{"compound": "Rh4Ir5", "space_group": "I4/mmm", "method": "r2SCAN", "reflectance (450 nm) [%]": 77, "reflectance (550 nm) [%]": 79, "reflectance (633 nm) [%]": 78, "reflectance (650 nm) [%]": 78}